Calculated properties

WRe8C (space group P3m1) / r2SCAN / heat of formation 0.01 eV atom⁻¹
CoAl3 (space group P6_3/mmc, no. 194) / r2SCAN / minimum directional plasma frequency 3.51 eV / ħω_p (largest principal component) 3.79 eV / intraband plasma frequency for a-axis polarisation 3.79 eV / b-axis plasma frequency 3.79 eV / plasma frequency along the c axis 3.51 eV / rms group velocity of electrons at the Fermi energy 6.51 10⁵ m/s